Simulation summary

Crystal & Case & Theory & Remark & Simultaneous adsorption energy of both reactant molecules (below zero when bound) [eV] \\
\hline
(10-10) face of α-quartz SiO2 carrying 7.6 vicinal silanol groups per nm² & etch step (*O)3SiF + HF(g) + NH3(g) → (*O)2SiF2 + *OH + NH3(g) (HF breaking the Si-O back bond, with NH3 as the proton's relay), 1.31 nm² cell & rev-vdW-DF2//r2SCAN+rVV10 & not checked against measurements; a proton is already shared or passed in the adsorbed state; the reference surface relaxed to a lower form & -2.05 \\